Simulation summary

[harmonic transition-state theory on RPBE//rev-vdW-DF2] reaction Ru(EtCp)(dmpd)* → Ru(cyclo[C(CHCH3)CHCHCHCH])(dmpd)* + H* on Ru(0001) precovered with 7.5 O per nm², 1.59 nm² cell, dmpd: 2,4-dimethylpentadienyl (remark: the barrier may be too high, as the path starts above the reactants' lowest state; may be too fast, as any rise to the separated fragments isn't counted; the reactant is unbound in this method, so this means little): log10 of the forward rate constant in s⁻¹ at 200 °C = 2.9, log10 of the forward rate constant in s⁻¹ at 300 °C = 4.6, log10 of the forward rate constant in s⁻¹ at 400 °C = 5.9
[harmonic transition-state theory on rev-vdW-DF2] the reaction Mo(OH)F4* → MoF4* + OH* on Mo(110) (remark: this method missed its lab check on barriers): log10 of the forward rate constant in s⁻¹ at 200 °C = 12.1, log10 of the forward rate constant in s⁻¹ at 300 °C = 12.3, log10 of the forward rate constant in s⁻¹ at 400 °C = 12.5, log10 of the backward rate constant in site⁻¹ s⁻¹ at 300 °C and unit coverages = 7.0